Simulation summary

Calculations on calcium ferrite-type CaAl2O4 (space group Pnma, #62) (+1.5% biaxial strain in the (001) plane) with DFT-r2SCAN yield a maximum first-shell O–neighbour separation r_max of 2.024 Å and a relative change in the (001) interplanar spacing of -0.935 %.
With HSE06+D3, we obtain for C4H6N4O3Se2 (space group P-1, #2) (at 2 GPa) a maximum first-shell O–neighbour separation r_max of 1.610 Å and a dilatation ΔV/V of -9.962 %.
With DFT-r2SCAN, we obtain for Sr2ZrIrO6 (space group C2/m) (at 4 GPa) a maximum first-shell O–neighbour separation r_max of 2.057 Å and a dilatation ΔV/V of -2.117 %.
Calculations on sulphur dioxide (SO2) (space group P21, #4) (at 1 GPa) with HSE06+D3 yield a maximum first-shell O–neighbour separation r_max of 1.424 Å and a dilatation ΔV/V of -11.25 %.
Calculations on WTiIr2O8 (space group Cmm2, #35) with DFT-r2SCAN yield a maximum first-shell O–neighbour separation r_max of 2.083 Å.
Calculations on Sr2WTiO6 (space group C2/m) (-0.8% uniaxial strain along [100]) with DFT-PBEsol yield a maximum first-shell O–neighbour separation r_max of 1.971 Å and an average lateral strain of 0.242 %.
Calculations on lanthanum lutetium oxide (LaLuO3) (space group Pnma, #62) (-2.4% biaxial strain in the (100) plane) with DFT-r2SCAN yield a maximum first-shell O–neighbour separation r_max of 2.513 Å and a relative change in the (100) interplanar spacing of 2.097 %.
With DFT-r2SCAN, we obtain for Tl2BiO5 (space group C2/c) (-1.5% uniaxial strain along [100]) a maximum first-shell O–neighbour separation r_max of 2.552 Å and an average lateral strain of 0.642 %.